First-principles data

DFT (PBEsol) gives Rb2CsNbO4 (space group Ama2) a me* of 0.55 m0.

DFT-LDA gives MgBi2Te4 (space group R-3m) a me* of 0.12 m0.

HSE06 hybrid DFT predicts that NaSrRhF6 (space group P312) (+2.4% biaxial strain in the (0001) plane, other dimensions held) (remark: doubtful) has a me* of 4.27 m0.

r2SCAN meta-GGA predicts that Cs2H2Te (space group C2/c) (-1% biaxial strain in the (010) plane) has a me* of 0.57 m0.

DFT (PBEsol) predicts that K2AlGaSe4 (space group P1) has a me* of 0.28 m0.

HSE06 hybrid DFT gives K3TaSeTe3 (space group R3m) (+0.5% uniaxial strain along [0001]) a me* of 0.97 m0.

r2SCAN meta-GGA gives Mg2SiS4 (space group P-3m1) (+1% uniaxial strain along [11-20]) a me* of 0.34 m0.

mBJ gives Sr2Sc2O5 (space group P4/mmm) (-2% uniaxial strain along [100]) a me* of 0.87 m0.